DFT results

At the HSE06 level, Pd₆Ca₂Sb₃ (P6̄2m) (remark: doubtful: it includes the strain energy of another functional's geometry) shows a formation enthalpy of -0.8 eV atom⁻¹.

At the HSE06 level, GaAg₂SrSi (I4mm) (remark: doubtful: it includes the strain energy of another functional's geometry) shows a formation enthalpy of -0.3 eV atom⁻¹.

At the PBEsol level, H₂Al₂TeSeO₁₀ (C2) shows a formation enthalpy of -1.5 eV atom⁻¹.

At the r2SCAN+SOC level, ZrTaW4 (P63mc) shows a formation enthalpy of 0.0 eV atom⁻¹.

At the PBEsol+D3 level, Al₄InAs₃Sb₂ (Imm2) (remark: doubtful: it includes the strain energy of another functional's geometry) shows a formation enthalpy of -0.2 eV atom⁻¹.

According to TM, PtNbGe (Pnma) (remark: doubtful: it includes the strain energy of another functional's geometry) has a formation enthalpy of -0.6 eV atom⁻¹.

According to PBEsol, Ba2Pt3 (Cmce) has a formation enthalpy of -0.8 eV atom⁻¹.

At the optB88-vdW level, τ-boride Al₃Co₂₀B₆ (remark: doubtful: it includes the strain energy of another functional's geometry) shows a formation enthalpy of -0.3 eV atom⁻¹.